DFT results

Formula  Space group  Theory  Remark  Result
As1 In3 Te4 Zn1  P1  DFT-HSE06  -  calculated smallest valence-to-conduction band gap at the same k-point 1.463 eV
Ag2Br3Cl  Pm  BEEF-vdW  doubtful: it relaxed to a cell whose proportions differ from the given one's by over 8%  DOS within ~0.2 eV of EF 0.802 states/eV per atom